DFT results

Formula & Space group & Case & Functional & Density of states within about 0.4 eV of the Fermi level [states/eV per atom] \\
\hline
Y10In3Sn3 & P-62m & Zn substituting for Sn, 1 in 6 & r2SCAN+SOC & 0.788 \\
orthorhombic TaTi2Ge6 & C222 & - & BEEF-vdW & 0.358 \\
tetragonal Rh2LaSrN2 & P-4m2 & - & HSE & 0.290 \\
NbW3Se6Te2 & P3m1 & - & r²SCAN & 0.245 \\